formula, symmetry, case, method, remark, result
sapphire (alumina), -, "complex formed by Zn on the Al site and an O vacancy, charge +2, spin 1/2, about C1 symmetry, nucleus: O with 3 Al at 1.84 to 2.03 Å and 1 Zn at 2.01 Å, 2.55 Å from the atom with the most spin", DD-PBE0 on HSE06 geometries, -, isotropic ¹⁷O hyperfine coupling a -30.9 MHz; axial ¹⁷O hyperfine coupling b (A∥ = a + 2b) -30.2 MHz; net spin on the atom (in its Voronoi cell) 0.175 electrons
gaseous B(SiH3), -, name: (silyl)boron, G0W0@ωB97X-D3(BJ)//ωB97X-D3(BJ), a structure keeps a stray imaginary mode, "binding energy of occupied level 1 (counted from the highest, with levels of like energy grouped) 8.6 eV; binding energy of occupied level 2 (counted from the highest, with levels of like energy grouped) 13.1 eV; binding energy of occupied level 3 (counted from the highest, with levels of like energy grouped) 14.4 eV; binding energy of occupied level 4 (counted from the highest, with levels of like energy grouped) 18.7 eV"
the gas-phase oxidative addition Ir(EtCp)(CO) + HCl → IrH(EtCp)Cl(CO), -, -, ωB97X-D3(BJ), -, reaction entropy at 298 K and 1 bar -169.5 J/(mol K); zero-point contribution to the reaction enthalpy 12.8 kJ/mol
rutile SnO2, P42/mnm, "N on O's site next to Zn on Sn's site, charge 0, spin 1/2, about C1 symmetry, nucleus: Sn with 5 O at 2.02 to 2.11 Å and 1 N at 2.16 Å, 2.16 Å from the atom with the most spin", HSE, the isotropic part lacks core polarization, principal ¹¹⁹Sn hyperfine value (smallest in size) 292 MHz; principal ¹¹⁹Sn hyperfine value (middle in size) 295 MHz; principal ¹¹⁹Sn hyperfine value (largest in size) 321 MHz
"isolated Al_ad on Ag(111) (biaxial tension, ε = 1.5%)", -, -, transition-state theory on PBEsol with r2SCAN+rVV10's prefactor, "not checked against measurements; only a scale, as the barrier is under 3 kT", rate per path of hopping in the easiest direction (25 °C) 2.2e+11 s⁻¹; rate per path of hopping in the easiest direction (100 °C) 3.6e+11 s⁻¹; rate per path of hopping in the easiest direction (250 °C) 6.5e+11 s⁻¹; rate per path of hopping in the easiest direction (400 °C) 8.9e+11 s⁻¹
dissociation of adsorbed CH3O into adsorbed CH3 and O on Ir(100), -, -, rev-vdW-DF2, this method missed its lab check, activation barrier from the adsorbed reactant 1.67 eV
amorphous Ga-Zn-O with Ga:Zn = 1:1, -, "Zn atom (with a share of the trapped electrons; neighbours O at 1.90, 2.03 and 2.11 Å; nearest metal Ga at 2.43 Å; 2.58 Å from the defect) at an O vacancy holding one H (charge -1; as H on metal; the missing O was bonded to 1 Ga and 3 Zn; nearest metals Zn at 1.7 Å, Zn at 1.9 Å, Ga at 2.2 Å, Zn at 2.6 Å and Ga at 3.2 Å)", HSE06 ΔSCF on r2SCAN geometries, "not checked against measurements; a learned potential made the glass; metals trap two of the electrons; without the cell's charged background, about 0.2 eV higher per unit of positive charge", core-level Zn 2p binding-energy shift (relative to its element's mean in the defect-free film) -0.03 eV
a Ga vacancy near the interface of SiO2 on the polar faces of GaN, -, "3.3 Å into the GaN from interface 1, the Ga face, (0001), of GaN against SiO2, at a site bonded to 4 N, Fermi level at the VBM of GaN, against α-Ga", HISS, one site in one model; not converged with the cell's size; a hybrid's energy for a metal is a doubtful reference; not checked against measurements, formation energy (charge -2) 11.11 eV; formation energy (charge -3) 13.80 eV